{"formula": "H1 Te2 V1", "sg": "R3m", "case": "neutral Vac_{V}, pure-element reservoirs, 28-atom supercell", "xc": "TM", "remark": "doubtful: it includes the strain energy of another functional's geometry", "formation energy E_f [eV]": 4.0}